Computed values

[PET-OMat-S (machine-learned potential)] W2Hf2C3 (No. 12): energy of formation = -0.6 eV per atom
[DFT (PBEsol)] Co2Ni9As (P4/mmm), -0.8% biaxial strain in the (001) plane: volume = 11 Å³ per atom